DFT results

LiAgBi$_2$I$_8$ (lithium silver bismuth iodide) in C2/m
functional: LDA
remark: doubtful: it includes the strain energy of another functional's geometry
E$_{mix}$ (ref. AgBiI$_4$ and LiBiI$_4$, both Imma): -0.402 meV atom⁻¹